Simulation summary

| Compound | Symmetry | System | Method | Result |
|---|---|---|---|---|
| Ga2BiSe4 | P4/nnc | temperature: 900, bands: hse06, carriers: electrons, doping: 19 | AMSET without the carriers' screening of phonons (r2SCAN's bands fitted to HSE06's, without spin-orbit coupling) | AMSET electron drift mobility at T = 900 K 2 cm²/Vs; second-best-axis μ_n at 900 K computed with AMSET 1 cm²/Vs; polar optical phonon (POP) fraction of intrinsic electron scattering at 900 K 94 %; inverse electron lifetime due to polar phonons in the impurity-free crystal at 900 K 455.4 per ps; electron mobility at n = 10¹⁹ cm⁻³ and 900 K (AMSET) 2 cm²/Vs; electron conductivity σ_n at 900 K (10¹⁹ electrons/cm³, AMSET) 3 S/cm |
| TlSeS | C2 | (021) surface | r2SCAN+rVV10 | surface energy σ 0.21 J/m² |
| Hf2Sc3Sb3(10-12) surface | P63/mcm | - | r²SCAN | work function 3.70 eV |
| Pd3Mo | Pmmn | - | phonons alone in r2SCAN, at 300 K | electron λ_mfp (300 K, r2SCAN, any SOC correction applied) 7.6 nm; intrinsic (phonon-limited) resistivity ρ at 300 K 17.03 uOhm cm |
| W7Hf(113) surface | P4/mmm | - | r²SCAN | surface energy σ 3.49 J/m² |
| GaAuSm(201) surface | Pnma | - | r²SCAN | work function 3.44 eV |
| La5IrS4 | I4/mmm | (110) surface | r²SCAN | surface energy σ 0.67 J/m² |
| pyroxene MnCaGe2O6 | - | - | r2SCAN+U | lowest optical phonon frequency at Γ 83 cm^-1 |
| MnPdF6 | R-3 | - | r²SCAN | formation energy per atom -2.22 eV per atom |
| FeB-type MnB | Pnma | - | r2SCAN+DMFT at 600 K with a fixed double counting, paramagnetic, with an assumed rate for phonons | dc resistivity ρ at T = 600 K (DMFT) 89 uOhm cm |
| Fe4ScSi2(100) surface | Pnnm | - | r²SCAN | surface energy σ 2.27 J/m² |
| Pt3Cd2In2 | R-3m | - | the bands' velocities (r2SCAN, with PBEsol's spin-orbit correction) | r2SCAN plasma frequency 5.35 eV |